Formula	Space group	System	Theory	Substitution energy [eV]
Mo2GaC MAX phase	P63/mmc	Li(Mo) defect, 1 in 16	MACE-MPA-0 (machine-learned potential)	0.26